We ran r2SCAN molecular dynamics on the recoil ejection of Hf from the surface of reconstructed clean m-HfO2(001) surface, subsequently with O exchanged for 2 F (0.9 per nm²) (kick along the outward normal to the Hf atom, which has 5 Hf-O and 1 Hf-F bonds to the surface and lies 1.20 Å below the highest atom, 1.06 nm² cell at 0 K, one trajectory after a recoil of 18.36 eV, the departing fragment being the kicked atoms with any ligands that hung on them, less any that have broken away) and found that its force pulling the departing fragment back (at 115.26 fs) is 3.93 eV/Å, its force pulling the departing fragment back (at 145.26 fs) is 0.98 eV/Å, its force pulling the departing fragment back (at 180.13 fs) is 1.51 eV/Å and its force pulling the departing fragment back (at 219.9 fs) is 1.12 eV/Å.